First-principles data

compound, space group, system, functional, remark, result
Rb3NiO2, "P42/mnm, tetragonal", "(100) surface plane, 9.3 Å thick layer", HSE06, -, valence band maximum below the vacuum level 2.04 eV
Cr2RhN, "R3m, rhombohedral", "(11-20) surface plane, 8.0 Å thick layer", SCAN+rVV10, -, calculated electronic band gap 0.00 eV
Pd2Au4In3, -, "(001) slab, approximately 8 Å thick, indexed in the ordered unit cell, with Ga on the outermost In sites", r2SCAN, -, calculated electronic band gap 0.00 eV
Y2ScGa3O9, "P63, hexagonal", -, MACE-MPA-0 (machine-learned potential), -, bulk modulus B0 162 GPa
Li7TaO6, "R3, rhombohedral", -, DD-r2SCANH, -, calculated widest band gap in the vicinity of the Fermi level 7.827 eV; calculated ε(lowest unoccupied) − ε(highest occupied) 7.827 eV
delafossite CuAlO2, "R-3m, rhombohedral", "P_Cu defect, substituted fraction x = 1/13", PBEsol+SOC, -, total spin magnetic moment of the cell 1.996 μB; highest spin magnetic moment among all atomic sites 0.367 μB; largest orbital moment magnitude on any atom 0.006 μB
Cs2CaF4, "I4/mmm, tetragonal", "Ba_Cs defect, substituted fraction x = 1/10", PBEsol, -, energy of substitution 0.72 eV
V2MnBr6, "C2/m, monoclinic", -, HSE06, not the ground state, highest spin magnetic moment among all atomic sites 4.664 μB
Ge2Si7C, "R3m, rhombohedral", "(11-20) surface plane, 5.6 Å thick layer", PBEsol, -, specific surface energy 1.02 J/m²
ordered Mg0.5Cd0.5Se, "Cm, monoclinic", "Ag_Cd defect (site 2 of 2), substituted fraction x = 1/8", HISS, -, calculated widest band gap in the vicinity of the Fermi level 2.028 eV; calculated ε(lowest unoccupied) − ε(highest occupied) 0.561 eV; total spin magnetic moment of the cell 1 μB; highest spin magnetic moment among all atomic sites 0.248 μB
TiS2, "I41/amd, tetragonal", "Te_Ti defect, substituted fraction x = 1/8", SevenNet-0+D3(BJ) (machine-learned potential), -, energy of substitution 4.12 eV
RuPt2Ni2Al5, "P4mm, tetragonal", "(110) surface plane, 8.5 Å thick layer", r2SCAN, -, electron work function 4.84 eV
WRh2Co, -, "(100) slab, thickness ≈ 8 Å, indexed as {0001} in the underlying hexagonal cell", PBEsol+DMFT, -, calculated electronic band gap 0.00 eV
Ba3VO6, Cmc21, "Cs substituting for Ba (7-fold site), 8.33% Cs", r2SCAN, -, highest spin magnetic moment among all atomic sites 0.679 μB
In3P2Sb, "Cm, monoclinic", "Ga_In defect (site 1 of 6), substituted fraction x = 1/18", r2SCAN+SOC, doubtful: it includes the strain energy of another functional's geometry, energy of substitution 0.15 eV
In2CrTeO8, "Cmmm, orthorhombic", "Br_O defect (next to 1 Cr), substituted fraction x = 1/16", SCAN+rVV10, -, total spin magnetic moment of the cell 5 μB; highest spin magnetic moment among all atomic sites 2.692 μB